DFT results

compound, symmetry, functional, shear modulus of elasticity [GPa], Young's modulus [GPa]
Mo2Si2P5, R3m, r²SCAN+D4, 46, 112